Computed values

Within LDA, La2Ni2Au3 (C2/m, monoclinic) is found to have a calculated Eg of 0.00 eV.
NaLiRaSnTe4 (I-4, tetragonal) was studied in M06-2X, where its calculated Eg equals 4.04 eV.
C10H4Bi2S2 (P21/c, monoclinic) (under biaxial strain of +2% in the (001) plane) was studied in HSE06+D3(BJ) (remark: doubtful), where its calculated Eg equals 0.47 eV.
Within HSE06, ZrFe4Al8 (I4/mmm, tetragonal) (5 GPa) is found to have a calculated Eg of 0.00 eV.